DFT results

Task: estimate the r²SCAN result for an O vacancy in amorphous InGaZnO4 (cooled at 270 K/ps) (remark: a learned potential made the glass; not checked against measurements; the RPA puts such levels lower in energy).
Answer: σ over samples of E(+2/0), each charge state at its most stable site 0.19 eV

Q: What does HISS give for an O vacancy in amorphous In-Ga-Zn oxide (In:Ga:Zn = 3:1:2) (remark: a learned potential made the glass; not checked against measurements; some of its traps are shallow in r2SCAN, and may ionise in a larger cell)?
A: The σ over samples of E(+2/0), each charge state at its most stable site is 0.19 eV.